{"compound": "tetragonal BaTa4O6", "space_group": "P4/mmm, tetragonal", "system": "K at the Ba position, 1 in 4", "method": "GGA-PBEsol", "substitutional energy [eV]": 1.4}
{"compound": "tetragonal Ti5Se4", "space_group": "I4/m, tetragonal", "system": "Ru at the Ti position (7-fold site), 1 in 15", "method": "GGA-PBEsol", "density of states within about 0.4 eV of the Fermi energy [states/eV per atom]": 0.679}
{"compound": "MnFeSn4", "space_group": "I422", "system": "(100) surface, 6.5 Å film", "method": "HISS", "remark": "doubtful", "vacuum work function [eV]": 4.4}
{"compound": "monoclinic ordered Sn0.25Ge0.3125Si0.4375", "space_group": "Cm, monoclinic", "system": "Pb at the Si position (site 1 of 7), 1 in 14", "method": "r2SCAN+rVV10", "substitutional energy [eV]": 0.9}
{"compound": "tetragonal Ti2Ge", "space_group": "P4/nmm, tetragonal", "method": "r2SCAN meta-GGA", "formation energy per atom [eV/atom]": -0.6}
{"compound": "monoclinic ordered Mg0.25Cd0.5Hg0.25Te", "space_group": "Pm, monoclinic", "system": "S at the Te position (next to 1 Cd, 2 Hg and 1 Mg), 1 in 16", "method": "r2SCAN meta-GGA", "a [Å]": 7.917, "lattice parameter b [Å]": 4.617, "unit-cell edge length c [Å]": 7.931, "mean dopant–neighbour distance over the 4 closest atoms [Å]": 2.597, "relative change in volume per atom [%]": -2.007}
{"compound": "trigonal SnGeSi", "space_group": "P-3m1, trigonal", "method": "GGA-PBEsol", "density of states within about 0.4 eV of the Fermi energy [states/eV per atom]": 0.254}
{"compound": "orthorhombic KGeNO(100)", "space_group": "Pca21, orthorhombic", "system": "8.6 Å film", "method": "GGA-PBEsol", "theoretical energy gap [eV]": 2.2}
{"compound": "Zr4CO", "space_group": "Pnc2", "system": "neutral Zr interstitial, 24-atom cell", "method": "AM05", "density of states within about 0.4 eV of the Fermi energy [states/eV per atom]": 0.640}
{"compound": "monoclinic LaRhSi2", "space_group": "P21/m, monoclinic", "system": "neutral Rh-on-Si antisite (3-fold site), 32-atom cell, from the pure elements", "method": "HSE06 hybrid DFT", "remark": "doubtful: it includes the strain energy of another functional's geometry", "ΔE_f [eV]": -0.3}
{"compound": "Heusler TiPd2Sn", "space_group": "Fm-3m", "system": "(110) surface, 9.0 Å film", "method": "r2SCAN meta-GGA", "density of states within about 0.2 eV of the Fermi energy [states/eV per atom]": 0.828}
{"compound": "LaIrRhAs2", "space_group": "Cmme", "system": "P substituting for As (4-fold site), 1 in 12", "method": "MS1", "density of states within about 0.4 eV of the Fermi energy [states/eV per atom]": 0.558}